{"formula": "YLuSe2F2", "sg": "No. 166", "xc": "GGA-PBE", "CBM effective mass [m0]": 0.52}
{"formula": "Si2P2S", "sg": "No. 36", "case": "neutral vacancy on the silicon sublattice (VSi), pure-element reservoirs, 30-atom supercell", "xc": "GGA-PBEsol", "formation enthalpy [eV]": 2.97}